Q: What does DFT (r2SCAN) give for hexagonal ZrZn3 (P6_3/mmc)?
A: The formation enthalpy is -0.3 eV atom⁻¹.

Q: What does r²SCAN+rVV10 give for tetragonal MgCu2ZrTe4 (I-42m)?
A: The formation enthalpy is -0.5 eV atom⁻¹.

Task: estimate the hybrid DFT (HSE06) result for orthorhombic Sr2Fe3O5 (Cmmm).
Answer: formation enthalpy -2.0 eV atom⁻¹

Q: What does DFT-PBEsol give for MgZn4Se5 (I-4)?
A: The formation enthalpy is -0.8 eV atom⁻¹.

Task: estimate the rSCAN result for tetragonal Ba3Tl2O6 (I4/mmm) (remark: doubtful: it includes the strain energy of another functional's geometry).
Answer: formation enthalpy -2.0 eV atom⁻¹

Task: estimate the DFT (r2SCAN) result for trigonal BaZnSbH (P3m1).
Answer: formation enthalpy -0.8 eV atom⁻¹

Task: estimate the PET-MAD-S 1.6 (machine-learned potential) result for rhombohedral LaAuGa2 (R-3m).
Answer: formation enthalpy -0.7 eV atom⁻¹

Task: estimate the DFT (LDA) result for trigonal Ta2WSnSe8 (P3m1) (remark: doubtful: it includes the strain energy of another functional's geometry).
Answer: formation enthalpy -0.5 eV atom⁻¹

Task: estimate the RPA@PBEsol result for Ta2CrMn2Co (C2/m) (remark: doubtful: it includes the strain energy of another functional's geometry).
Answer: formation enthalpy -0.2 eV atom⁻¹

Task: estimate the DFT-PBEsol result for orthorhombic La2OS2 (Ibam).
Answer: formation enthalpy -2.7 eV atom⁻¹

Q: What does PET-OMAD-S (machine-learned potential) give for tetragonal Pd3Al2 (I4/mmm)?
A: The formation enthalpy is -0.8 eV atom⁻¹.

Q: What does DFT (r2SCAN) give for cubic LaCaAuAg (F-43m)?
A: The formation enthalpy is -0.6 eV atom⁻¹.

Q: What does SevenNet-0 (machine-learned potential) give for monoclinic Ba2Bi2O2Te3 (C2/m)?
A: The formation enthalpy is -1.4 eV atom⁻¹.

Task: estimate the PET-OMat-S (machine-learned potential) result for cubic NiCo3 (Pm-3m).
Answer: formation enthalpy 0.0 eV atom⁻¹

Q: What does optB88-vdW give for trigonal Ru3Al2Sn (P-3m1) (remark: doubtful: it includes the strain energy of another functional's geometry)?
A: The formation enthalpy is -0.4 eV atom⁻¹.

Q: What does rVV10 give for monoclinic Al2Se2S (Cm)?
A: The formation enthalpy is -0.9 eV atom⁻¹.

Task: estimate the SevenNet-0 (machine-learned potential) result for cubic TiMoNbIr (F-43m).
Answer: formation enthalpy -0.5 eV atom⁻¹

Q: What does DFT (LDA) give for monoclinic In2Ga2S2TeSe (Pm)?
A: The formation enthalpy is -0.5 eV atom⁻¹.

Q: What does rVV10 give for trigonal HfZr2S3Se3 (P3m1)?
A: The formation enthalpy is -1.5 eV atom⁻¹.

Task: estimate the RPA@r²SCAN result for monoclinic Ga2BAlN3As (Pm).
Answer: formation enthalpy -0.6 eV atom⁻¹

Task: estimate the DFT-PBEsol result for rhombohedral Ta2NbWO6 (R3).
Answer: formation enthalpy -2.0 eV atom⁻¹

Task: estimate the r²SCAN+rVV10 result for tetragonal NbCoRuSi2 (I-4m2) (remark: doubtful: it includes the strain energy of another functional's geometry).
Answer: formation enthalpy -0.4 eV atom⁻¹

Q: What does hybrid DFT (HSE06) give for Ga2B3P5 (Imm2) (remark: doubtful: it includes the strain energy of another functional's geometry)?
A: The formation enthalpy is -0.3 eV atom⁻¹.

Task: estimate the hybrid DFT (HSE06) result for rhombohedral InAl2B2As5 (R3m).
Answer: formation enthalpy -0.1 eV atom⁻¹

Task: estimate the DFT (r2SCAN) result for tetragonal Y2ZnGa (P4/mmm).
Answer: formation enthalpy -0.6 eV atom⁻¹

Q: What does DFT (r2SCAN) give for stannite Ag2CdSnSe4?
A: The formation enthalpy is -0.4 eV atom⁻¹.
Measurements on Ag2CdSnSe4 (orthorhombic, Cmc21) find a formation enthalpy of -300.8 kJ/mol (298 K, EMF).

Task: estimate the PET-OMat-S (machine-learned potential) result for tetragonal YIn4P5 (I-4m2).
Answer: formation enthalpy -0.4 eV atom⁻¹

Task: estimate the PET-MAD-S 1.6 (machine-learned potential) result for tetragonal InAl4P3As2 (I-4m2).
Answer: formation enthalpy -0.6 eV atom⁻¹

Task: estimate the hybrid DFT (HSE06) result for rhombohedral NiAuIn2 (R3m).
Answer: formation enthalpy 0.1 eV atom⁻¹

Task: estimate the rev-vdW-DF2 result for Lu3S2 (R-3m).
Answer: formation enthalpy -1.7 eV atom⁻¹

Task: estimate the DFT (r2SCAN) result for trigonal SrCa2Sb2 (P-3m1).
Answer: formation enthalpy -1.3 eV atom⁻¹

Task: estimate the SCAN result for orthorhombic CsAu (Cmcm) (remark: doubtful: it includes the strain energy of another functional's geometry).
Answer: formation enthalpy -0.5 eV atom⁻¹